| compound | symmetry | case | method | result |
|---|---|---|---|---|
| TaSiC2 | P6_3mc | - | GGA-PBEsol | lattice constant a 3.190 Å; lattice constant c 11.05 Å; density 7.948 g/cm³; mean distance to the nearest neighbour 1.956 Å |
| LiNbOH3 | P-1 | - | GGA-PBE | formation energy -0.62 eV/atom |
| Ga2Al2SbAs3 | Cm | +1.5% biaxial strain in the (010) plane | HSE06@PBE | calculated band gap 0.91 eV |
| GeSi2O6 | C2 | +1.5% biaxial strain in the (100) plane, other dimensions held | HSE06@PBE | calculated band gap 6.25 eV |